Computed values

When a defect pair of substitutional silicon on the hafnium site and a hydrogen interstitial in HfZrO4 (space group Pc, #7) (polar orthorhombic phase, Hf and Zr in alternate (001) planes, charge 0, spin 1/2, about C1 symmetry, nucleus: O with 1 Si at 1.66 Å and 2 Zr at 2.10 to 2.28 Å, 1.66 Å from the atom with the most spin) is calculated with PBEsol on HSE06 geometries (remark: this charge is never the stable one), the isotropic hyperfine interaction with the oxygen-17 nucleus is -35.1 MHz, the ¹⁷O anisotropic hfi parameter (A∥ − a)/2 is -8.75 MHz, the ¹⁷O quadrupolar coupling constant C_Q is -3.10 MHz and the spin-up minus spin-down electron count in the atom's Voronoi cell is 0.054 electrons.
We ran r²SCAN on HSE06 geometries on substitutional platinum on the zirconium site in monoclinic ZrO2 (space group P21/c, #14) (charge -3, spin 1/2, about C1 symmetry, nucleus: O with 3 Zr at 2.03 to 2.25 Å, 5.02 Å from the atom with the most spin) (remark: this charge is never the stable one; in a test radical the isotropic part was over 25% off the all-electron value) and found that its isotropic hyperfine interaction with the oxygen-17 nucleus is -2.84 MHz and its ¹⁷O anisotropic hfi parameter (A∥ − a)/2 is -1.05 MHz.